Q: What does DFT (r2SCAN) give for the (111) face of intermetallic TiNbBe₄ [F4̄3m] (slab: large)?
A: The r2SCAN Ead(OH) is -1.81 eV.

Task: estimate the DFT (r2SCAN) result for TaRhSi (tantalum rhodium silicide) [Pnma] (remark: −1.91 eV on another face).
Answer: r2SCAN Ead(OH) -1.567 eV